First-principles data

We ran PBEsol (partly with r2SCAN force constants) + T-matrix and Boltzmann transport on aluminum in an interstitial position (Alᵢ) in zinc-blende SiC (defect charge +3, conc. 1E20 cm-3, temp. 300 K, relaxation-time approx., w/o free-carrier scattering) (remark: the same calculation in r2SCAN missed its lab check on dopants that give free carriers; the defect's scattering is probably a little low; may not be converged in the phonon mesh) and found that its vibrational frequency below which modes carry 50% of the phonon heat flux is 3.5 THz and its phonon mean free path at 50% cumulative thermal conductivity is 940 nm.